{"compound": "Y6Ru4AgAu", "space_group": "#139", "method": "DFT (PBEsol)", "cell volume per atom [Å³/atom]": 20}
{"compound": "ω-iron", "space_group": "#191", "method": "r2SCAN+rVV10", "calculated band gap [eV]": 0.0, "observed": "Fe (phase not stated): band gap 0 eV (a metal, no gap)"}
{"compound": "tellurium disulfide", "space_group": "#166", "system": "-3% biaxial strain in the (0001) plane, other dimensions held", "method": "r2SCAN meta-GGA", "calculated direct band gap [eV]": 0.854}
{"compound": "HfNbGe2", "space_group": "#166", "method": "HSE06 hybrid DFT", "heat of formation [eV atom⁻¹]": -0.4}
{"compound": "Ba2Pd2TeSe", "space_group": "C2/m", "method": "r2SCAN meta-GGA", "ω_max(Γ) of the simulation cell [cm⁻¹]": 159.8, "ΔE_mix vs. P63/mmc BaPdTe and P63/mmc BaPdSe [meV/atom]": 9.378}
{"compound": "ZnY2O4", "space_group": "#227", "method": "HSE06 hybrid DFT", "cell volume per atom [Å³/atom]": 14}
{"compound": "LaMoN3", "space_group": "#63", "method": "SevenNet-l3i5 (machine-learned potential)", "lowest zone-center optical phonon frequency (negative if imaginary) [cm⁻¹]": -160.7}
{"compound": "ScSb3SeTe5", "space_group": "#160", "method": "r2SCAN+D3(BJ)", "remark": "doubtful: two programs disagree under rVV10", "lattice parameter c [angstrom]": 61.04}